- ThI3Br (space group P4_1): r2SCAN+rVV10 formation energy per atom -1.5 eV atom⁻¹
- GeH4 (space group I4_1): r2SCAN+rVV10 volume 10 Å³/atom
- TiV3Al2C2 (space group P3m1): r2SCAN formation energy per atom -0.6 eV atom⁻¹
- Y2ScVO6 (space group P2_1/c): PBE magnetic moment 0.0 μ_B/atom
- KCoIO6 (space group P312), double counting: following, kelvin: 600: PBEsol+DMFT at 600 K, paramagnetic largest PM-state long-lived site magnetic moment along one axis calculated with DMFT 1.0 Bohr magnetons, maximum instantaneous local moment along a single axis (DMFT) 1.55 Bohr magnetons
- Li2MnI4 (space group I-42m): r2SCAN+U calculated direct band gap 4.01 eV
- ordered AuBr0.25Cl0.75 (space group Pmm2): r2SCAN ε∞ (r2SCAN) 5.01
- CuAuO2 (space group C2/m): r2SCAN formation energy per atom -0.5 eV atom⁻¹
- LuCo4B4 (space group P4_2/nmc): r2SCAN formation energy per atom -0.4 eV atom⁻¹
- GdRh2Al3 (space group P6/mmm): r2SCAN magnetic moment 1.3 μ_B/atom
- Rb2MgTe4 (space group I-42d): HSE06 calculated energy band gap 1.4 eV
- KNbCl6 (space group P312): r2SCAN+rVV10 magnetic moment 0.0 μ_B/atom